Calculated properties

We ran harmonic transition-state theory on optB88-vdW//rev-vdW-DF2 on the elementary step cyclo[CCH(O)CHCH2CHCH]* + O* -> cyclo[CCH(O)CHCHCHCH]* + OH* on the Ir(211) surface (remark: the same calculation in rev-vdW-DF2 missed its lab check on barriers) and found that its log10 of the forward rate constant in s⁻¹ (200 °C, per site at unit coverages) is 0.0, its log10 of the forward rate constant in s⁻¹ (300 °C, per site at unit coverages) is 2.3, its log10 of the forward rate constant in s⁻¹ (400 °C, per site at unit coverages) is 4.0 and its log10 of the backward rate constant in s⁻¹ (300 °C, per site at unit coverages) is 1.1.
We ran harmonic transition-state theory on optB88-vdW//rev-vdW-DF2 on the surface reaction AlH3Cl_ads → AlH2Cl_ads + H_ads on single-crystal Ru(0001) (remark: the same calculation in rev-vdW-DF2 missed its lab check on barriers) and found that its log10 of the forward rate constant in s⁻¹ (200 °C) is 13.0, its log10 of the forward rate constant in s⁻¹ (300 °C) is 13.1, its log10 of the forward rate constant in s⁻¹ (400 °C) is 13.1 and its log10 of the backward rate constant in s⁻¹ (300 °C, per site at unit coverages) is 13.1.
When the reaction HI* → H* + I* on Al/Sc-terminated Al3Sc(111) is calculated with harmonic transition-state theory on rev-vdW-DF2 (remark: this method missed its lab check on barriers; the saddle is mainly another motion than the bond's breaking), the log10 of the forward rate constant in s⁻¹ (200 °C) is 12.0, the log10 of the forward rate constant in s⁻¹ (300 °C) is 12.2, the log10 of the forward rate constant in s⁻¹ (400 °C) is 12.4, the log10 of the backward rate constant in s⁻¹ (300 °C, per site at unit coverages) is -3.0 and the log10 of the reaction probability per collision from the gas (300 °C) is 0.0.
When the reaction AlCpI* → AlI* + (Cp)* on Al-terminated Al3Ti(110) is calculated with harmonic transition-state theory on RPBE//rev-vdW-DF2, the log10 of the forward rate constant in s⁻¹ (200 °C) is 6.9, the log10 of the forward rate constant in s⁻¹ (300 °C) is 7.9, the log10 of the forward rate constant in s⁻¹ (400 °C) is 8.7 and the log10 of the backward rate constant in s⁻¹ (300 °C, per site at unit coverages) is 9.4.